DFT results

Formula; Space group; Functional; Remark; Result
trigonal F6SrW; P312; DFT (LDA); -; cell volume per atom 16 Å3/atom
tetragonal Cu4GaMg3; I4/mmm; DFT-HSE06; without LO-TO splitting; top zone-centre optical mode 290 1/cm